Computed values

diamond cubic Si [Fd-3m], Pt on Si's site next to interstitial C, net spin 0 μB at charge 0 and 1 μB at charge -1, in a metastable form at charge -1
functional: HSE
remark: the same atoms are lower as another defect; the spin is unsure; such energies were too low in their lab check
vertical transition energy for radiative electron capture, initial charge state 0: 0.33 eV
vertical optical ionization energy, electron to the conduction band, initial charge state -1: 0.46 eV
vertical PL energy, valence band hole captured by the defect at q = -1: 0.69 eV
optical ionization energy (vertical) for hole detrapping from charge 0: 0.81 eV